DFT results

* tetragonal ZrGeSi2O8 (I-4, tetragonal), +0.75% equibiaxial strain in (001): PBEsol cell parameter a 4.615 Å, c lattice constant 10.65 Å, mass per unit volume 5.094 g/cm³, mean nearest-neighbour distance 1.728 Å, minimum first-shell distance around Ge 1.939 Å, d_max from Ge to its first coordination shell 1.939 Å